{"compound": "Pt on Ta's site in amorphous Ta39Al14N47", "system": "mean over sites", "method": "PBEsol on r2SCAN geometries", "remark": "not checked against measurements; a learned potential made the glass; some hops don't start from their lowest state; sites were chosen for an easy hop of the host's atom", "barrier to hop into a neighbouring Ta vacancy [eV]": 1.13}